Calculated properties

Crystal & Symmetry & Theory & Remark & Result \\
\hline
ilmenite NaSbO3 & R-3 & PET-OMAD-S (machine-learned potential) & without LO-TO splitting & highest-frequency Γ mode without LO–TO splitting 624 cm⁻¹ \\
ordered Zr0.75Ti0.25O2 & P-43m, #215 & LDA & - & atomic volume 10.5 Å3/atom \\